crystal; space group; system; measured; theory; remark; result
Si dangling bond back-bonded to three N atoms near the interface of Si3N4 on the polar faces of Al0.25Ga0.75N; -; 5.1 Å into the amorphous Si3N4 from interface 2, the N face, (000-1), of Al0.25Ga0.75N against Si3N4, total charge +1, reaction: Si-H + H on an anion → bare Si + H2; -; HISS + transition-state theory with a kT/h prefactor; "one path at one site in one model; the H2 is bound to the site; not checked against measurements"; "decadic logarithm of the ZPVE-corrected rate constant of the reverse reaction in s⁻¹ at 125 °C 4.3; decadic logarithm of the ZPVE-corrected rate constant of the reverse reaction in s⁻¹ at 400 °C 8.1"
amorphous oxide with a metal composition of In:Ga:Zn = 2:2:1; -; "O atom (bonded to 3 In; 3.28 Å from the defect) at interstitial H (charge +1; as a hydroxyl; nearest metals In at 2.3 Å, In at 2.6 Å, In at 2.7 Å, In at 2.7 Å and Ga at 3.0 Å)"; -; HSE06 on r²SCAN geometries; "such values missed their lab check; a learned potential made the glass; includes a lasting rearrangement of the glass"; NQCC C_Q for ¹⁷O -3.90 MHz
single Br atom on a freestanding h-BN monolayer with one N vacancy; -; the relaxed defect's two sides differ, and one is called the upper; -; RPBE-D3(0) on r²SCAN+rVV10 geometries; "r2SCAN+rVV10 missed the one such barrier measured; partly strain, at r2SCAN+rVV10's lattice constant"; "transition-state energy ETS for penetration (isolated-atom reference) 3.08 eV; energy relative to ½ Br2 (at the transition state for passing through) 4.20 eV; energy relative to an adatom on the pristine sheet (at the transition state for passing through) 3.57 eV"
adsorbate-free Ru(0001); -; "C atom (in C5H5Co; bonded to H, 2 C and Co; one of 5 alike) of the adsorbed product of the step Co(C5H5)(CO)* → Co(C5H5)* + CO* (earlier: CoCp(CO)2 dissociates at its bond to CO), coverage 0.99 per nm²"; -; RPBE ΔSCF on r²SCAN+rVV10 geometries; "its lab check passed, but had no case like this; not fully relaxed in its magnetic state; may be in another magnetic state; the product may have lower forms"; binding energy of the C 1s photoemission line (zero at the Fermi level, calibrated using one measured line) 284.08 eV
5-atom Pt cluster on the Pt(111) surface; -; lowest form found, unreacted with the surface; -; DFT-PBEsol; the same calculation in r2SCAN+rVV10 missed its lab check; "energy per atom to break the cluster up completely into isolated adatoms on the surface 0.58 eV; energy required to detach a single atom from the cluster onto the bare surface as an isolated adatom 1.05 eV; formation energy per metal atom (reference: bulk metal) 0.84 eV; fragmentation energy into adsorbed clusters of 3 and 2 atoms 1.20 eV"
short-circuited metal-insulator-metal stack of hexagonal wurtzite Al0.67Sc0.33N(0001) with SrO-terminated SrMoO3(001) on both sides; -; 8 cation planes thick, ordered alloy with zigzag chains of the rarer cation, cubic perovskite SrMoO3 strained to fit the film, abrupt single-domain model; -; LDA on r²SCAN+rVV10 geometries; "not checked against measurements; an electrode reconstructed; sensitive to spin; carriers spilled into the film in r2SCAN+rVV10, so barriers and fields reflect a pinned band edge, not the interface"; E⊥ in the film (normal to the film plane, negative if opposing P) -13.9 MV/cm
surface scission of the Al–N(CH3)3 bond, Al(N(CH3)3)* → Al* + N(CH3)3*, on CoAl(110) with mixed Al/Co termination; -; -; -; optB88-vdW//rev-vdW-DF2; the same calculation in rev-vdW-DF2 missed its lab check; activation energy from the adsorbed reactant 0.99 eV
elementary step *Al(CH3)3Br + *MoO2Br → *Al(CH3)2Br + *MoO2(CH3)Br on the Mo(321) surface; -; -; -; r²SCAN+rVV10//rev-vdW-DF2; this method puts whole depositions too far uphill; reaction energy for separately adsorbed reactants and products -1.00 eV
solution-phase oxidation by HO2⁻ of the Ge–Si linkage in GeH2(SiH3)–SiH3 (a cluster mimicking SiGe, with water as solvent); -; 2 further explicit waters, etchant at 1 mol/L, multistep oxidation; -; ωB97M-V/SMD//B3LYP-D4; "this method missed its lab check; the change with temperature is unreliable; ωB97M-V's barriers for Ge and SiGe are far above those from measured etch rates"; "ΔG‡ at 80 °C (maximum rise in G from the reactants or any prior minimum) 58.5 kJ/mol; lg(k/s⁻¹) per bond from Eyring theory at 80 °C and c(etchant) = 1 mol/L 4.2"
Al-doped monoclinic Hf0.5Zr0.5O2 (P21/c) with Al on 12.5% of cation sites and charge-compensating vacancies on 3.12% of O sites; -; clamped to the polar phase's (001) plane at +2% biaxial strain, in its own lowest orientation, one quasi-random Hf14Zr14Al4O62 cell; -; r²SCAN+rVV10; -; "Al effective coordination number 5.3; average length of bonds to Al 1.905 Å; Hf effective coordination number 6.4; average length of bonds to Hf 2.111 Å; Zr effective coordination number 6.4; average length of bonds to Zr 2.126 Å"
amorphous oxide with a metal composition of In:Ga:Zn = 3:1:1; -; "In atom (bonded to 5 O; 3.10 Å from the defect) at interstitial H (charge -1; as H on metal; nearest metals In at 1.7 Å, In at 2.1 Å, In at 3.1 Å, In at 3.5 Å and Ga at 4.0 Å)"; -; HSE06 on r²SCAN geometries; "such values missed their lab check, which had only other elements; a learned potential made the glass; usually not the lowest form at this charge; includes a lasting rearrangement of the glass"; ¹¹⁵In quadrupole coupling C_Q (eQV_zz/h) 283 MHz
[Cu(NH3)4]⁺ in aqueous solution; -; tetrahedral, singlet; -; B3LYP-D4/C-PCM with 12 explicit outer waters; -; "average bond distance between copper and ammine nitrogen 2.135 Å; no. of H-bonds donated to outer H₂O 3; number of hydrogen bonds accepted from outer-sphere water molecules 0.00"
(0001)-oriented α-quartz (SiO2) with 9.7 × 10¹⁴ geminal surface hydroxyls per cm²; -; "etch step (*O)Si(OH)3 + H3PO4(g) → *OH + Si(OH)3(OPO(OH)2)(g) (H3PO4 breaking the last Si-O back bond; once the site has reacted with 1 H2O), 1.44 nm² cell"; -; transition-state theory on HSE06-D3(BJ)//r²SCAN+rVV10; "r2SCAN+rVV10 missed its lab check on barriers; a barrierless path may exist; a higher saddle may lie on the way; the products lie above the transition state"; "log10 of the elementary-step rate per free surface site in s⁻¹ from the gas at p = 1 Torr and T = 250 °C -6.0; log10 of the elementary-step rate per free surface site in s⁻¹ from the gas at p = 1 Torr and T = 600 °C -4.5; log₁₀ of the surface reaction rate constant k (s⁻¹) from the adsorbed state at 25 °C -14.7; log₁₀ of the surface reaction rate constant k (s⁻¹) from the adsorbed state at 250 °C -3.9; log₁₀ of the surface reaction rate constant k (s⁻¹) from the adsorbed state at 600 °C 1.9"
bare TiN(100) vs. a-SiO2, σ(OH) = 4.1 nm⁻²; -; "initial uptake of bis(cyclopentadienyl)ruthenium after the inhibitor acetic acid (100 Pa; a layer with a one-molecule gap in each cell wherever it stays), precursor at 10 Pa"; -; transition-state theory on r²SCAN+rVV10 (no better than guessing on published processes); "this method missed its lab check on sticking probabilities; first steps on ideal surfaces, not a film's selectivity; one patch of a glass that a learned potential made; the slab has a lower form; this approach missed its lab check on selectivity; uptake on TiN(100) is rough"; "base-10 logarithm of the TiN(100)-to-SiO2 uptake rate ratio at 150 °C 16.5; base-10 logarithm of the TiN(100)-to-SiO2 uptake rate ratio at 250 °C 13.6"
a-InGaZnO4 (low density, 5.53 g/cc); -; "O atom (bonded to 2 In and 1 Ga; 3.21 Å from the defect) at interstitial H (charge +1; as a hydroxyl; nearest metals In at 2.6 Å, In at 2.6 Å, In at 2.7 Å, Ga at 2.8 Å and Ga at 2.8 Å)"; -; HSE06 on r²SCAN geometries; "such values missed their lab check; a learned potential made the glass; includes a lasting rearrangement of the glass"; NQCC C_Q for ¹⁷O 5.31 MHz
isolated neutral Ni–Pd diatomic system; -; lowest electronic state found, relative to the separate atoms; -; scalar-relativistic MP2; not checked against measurements; "E_int at R = 0.3 Å 8179.5 eV; E_int at R = 0.35 Å 5495.2 eV; E_int at R = 0.4 Å 3810.8 eV; E_int at R = 0.45 Å 2733.3 eV; E_int at R = 0.5 Å 2004.2 eV; E_int at R = 0.6 Å 1046.2 eV"
wz-GaN:Mg,Hf with 16.7% Mg and 16.7% Hf as percentages of all cation sites; -; (0001) film at +2% biaxial strain, one quasi-random Ga32Mg8Hf8N48 cell, single domain; -; r²SCAN+rVV10; -; "clamped-ion term e33^(0) -0.66 C m⁻²; piezoelectric tensor component e33, internal-displacement contribution 3.00 C m⁻²; frozen-ion elastic constant C33 365 GPa"
the reaction Rh(CH2CHCH2)3* + O* → Rh(CH2CHCH2)2* + CH2CH(CH2)O* on Rh(211); -; -; -; rev-vdW-DF2; this method puts whole depositions too far uphill; reaction energy for separately adsorbed reactants and products 0.10 eV
reaction Ge(NH2)4(g) + e⁻ → Ge(NH2)3⁻(g) + NH2(g); -; -; -; ωB97M-V//ωB97X-D3(BJ); not checked against measurements; thermodynamic threshold (T = 0 K) 2.23 eV
the aqueous cleavage of the Si-O bond of Si(OH)2-O in the ring Si(OH)2O(Si(OH)2O)3 (a cluster model of SiO2) by HF with H3O⁺; -; 3 further explicit waters, etchant at 1 mol/L, its parts already together, associative path; -; ωB97M-V/C-PCM//B3LYP-D4; this method missed its lab check; "ΔG‡ at 25 °C (maximum rise in G from the reactants or any prior minimum) 52.5 kJ/mol; log10 k (Eyring, per bond, k in s⁻¹, 25 °C, 1 M preassociated etchant) 3.6"
4H-SiC; -; point defect Co_Si, 4H polytype, charge 0, spin 1/2, on the hexagonal site of Si, about Cs symmetry, nucleus: Si with 4 C at 1.88 to 1.90 Å, 3.08 Å from the atom with the most spin, mean of 2 alike; -; hybrid DFT (HSE06); "may be spin-contaminated; the isotropic part lacks core polarization"; "²⁹Si HFC Axx (principal value of smallest magnitude) -12.3 MHz; intermediate-magnitude principal value of the ²⁹Si hyperfine tensor -13.3 MHz; ²⁹Si principal hyperfine coupling constant of largest magnitude -14.9 MHz"
amorphous oxide with a metal composition of In:Ga:Zn = 1:3:2; -; "Ga atom (bonded to 5 O; 3.98 Å from the defect) at interstitial H (charge -1; as H on metal; nearest metals Zn at 1.8 Å, In at 1.8 Å, Ga at 2.6 Å, Zn at 2.9 Å and Zn at 3.0 Å)"; -; HSE06 on r²SCAN geometries; "such values missed their lab check; a learned potential made the glass; usually not the lowest form at this charge"; ⁷¹Ga C_Q -15.2 MHz
Zn(NH2) → Zn + NH2 (gas phase); -; -; -; ωB97M-V//ωB97X-D3(BJ); not checked against measurements; 0 K bond dissociation energy 1.01 eV
BaPt5; P6/mmm; -; a = 5.505, c = 4.337 Å (CaCu5 type, X-ray powder diffraction); DFT (r2SCAN); -; "unit-cell parameter a 5.577 Å; lattice parameter c 4.316 Å"
organosilicate glass (SiCOH) with one methyl group to each Si (modelled as Si22C22O33H66); -; reaction Si-O + H2O → Si-OH + H-O of one molecule with one Si-O bond, at the bond with the lowest transition state found; -; PBE0-D3(BJ) on r²SCAN+rVV10 geometries; "barely checked against measurements; the glass is a bond-switching model; probably about 0.2 eV too low, to judge by coupled cluster on molecules"; Ea (from the molecule's lowest state next to the bond) 1.26 eV
SiHCl3/Si(100)-(2×1)-Cl (one Cl bonded to each dimer atom); -; coverage 0.85 per nm², intact; -; r²SCAN+rVV10; -; "smallest interatomic distance between non-bonded adsorbate Cl and surface Cl atoms 3.62 Å; largest change in Si-Cl bond length on adsorption 0.003 Å; largest change in Si-H bond length on adsorption 0.000 Å"
monoclinic HfO2; P2_1/c, No. 14; point defect B_i, charge +2, spin 1/2, about C1 symmetry, nucleus: Hf with 7 O at 2.05 to 2.27 Å, 2.91 Å from the atom with the most spin; -; PBEsol on HSE06 geometries; this charge is never the stable one; Voronoi atomic spin population ρ 0.102 electrons
Cl on O's site in amorphous In-Ga oxide (In:Ga = 3:1); -; at an O site originally bonded to In at 2.15 Å, In at 2.16 Å, In at 2.17 Å, In at 2.21 Å, Fermi level at the conduction band minimum, against ½Cl2 and ½O2; -; HSE06 (relaxed in HSE06); "a learned potential made the glass; not checked against measurements; one site in one model"; "formation energy at charge +1 2.62 eV; formation energy at charge -1 4.08 eV"
short-circuited TiN(111)/AlN(0001)/TiN(111) capacitor with a wurtzite film and Ti-terminated electrodes; -; 8 cation planes thick, rock-salt TiN strained to fit the film, abrupt single-domain model; -; LDA on r²SCAN+rVV10 geometries; "the same calculation in r2SCAN+rVV10 missed its lab check; sensitive to spin; includes any change in the interface's bonding"; ferroelectric modulation of the electron barrier height (polarisation away from minus towards the electrode) -0.26 eV
gas-phase reaction ZnCl(O2CH) → ZnCl + O2CH; -; -; -; a collision-limit estimate on r²SCAN-D4//PBE0-D3(BJ); not checked against measurements; "log10 k∞ (s⁻¹), upper bound, 200 °C -24.2; log10 k∞ (s⁻¹), upper bound, 300 °C -16.8; log10 k∞ (s⁻¹), upper bound, 400 °C -11.5"
polar orthorhombic (Pca21) HfO2 with La on 6.25% of the cation sites, Y on 6.25% of the cation sites and compensating vacancies on 3.12% of the O sites; -; stress-free, one quasi-random Hf28La2Y2O62 cell; -; r²SCAN+rVV10; not checked against measurements; "a lattice parameter 5.240 Å; b-axis lattice constant 5.086 Å; lattice constant c 5.128 Å"
gas-phase dissociation AlMe2(OtBu)⁺ → AlMe(OtBu)⁺ + CH3; -; -; -; ωB97M-V//ωB97X-D3(BJ); not checked against measurements; ΔE of dissociation at 0 K 0.79 eV